Simulation summary

Calculations on Ir4SeS3F4 in R3m with rVV10 yield an electron band mass of 1.68 mₑ.
With PBEsol, we obtain for SnMgP2O8 in C2/m an electron band mass of 0.55 mₑ.
With r²SCAN, we obtain for ordered Cd0.2Zn0.8S0.4Te0.6 in Cm an electron band mass of 0.14 mₑ.
With r²SCAN, we obtain for GaCu2ScO4 in P-3m1 an electron band mass of 0.49 mₑ.
Calculations on Ca3AtI5 in R3 with r²SCAN+D3(BJ) yield an electron band mass of 0.73 mₑ.
With HLE17, we obtain for Al3NP2 in Imm2 an electron band mass of 0.46 mₑ.
Calculations on AlInMgTe4 in I-4 with PBEsol yield an electron band mass of 0.40 mₑ.
Calculations on K2GeSeTe in P21/m with r²SCAN+rVV10 yield an electron band mass of 0.32 mₑ.